DFT results

compound  case  functional  remark  result
β-Ga2O3 (C2/m) with Al on 1.67% of the Ga sites (6.3×10²⁰ cm⁻³)  periodic array of neutral dopants, site beside 6 O, at the undoped r2SCAN lattice, a competing form, moved to the site beside 4 O, site symmetry m  r2SCAN  not checked against measurements  energy relative to the preferred form with site symmetry m 0.06 eV; mean nearest-neighbor distance of Al 1.773 Å; shortest nearest-neighbor distance of Al 1.764 Å; longest nearest-neighbor distance of Al 1.799 Å; displacement of Al from the lattice site 0.01 Å
1.3×10²¹ cm⁻³ Te-doped SiC (polytype 4H, P63mc, Si-site dopant fraction 2.78%)  periodic array of neutral dopants, site beside 4 C (quasi-cubic), at the undoped r2SCAN lattice, second-lowest competing form, moved to the site beside 4 C (hexagonal), site symmetry m  r2SCAN  not checked against measurements  energy relative to the preferred form with site symmetry m 0.12 eV; mean nearest-neighbor distance of Te 2.128 Å; shortest nearest-neighbor distance of Te 2.077 Å; longest nearest-neighbor distance of Te 2.262 Å; displacement of Te from the lattice site 0.39 Å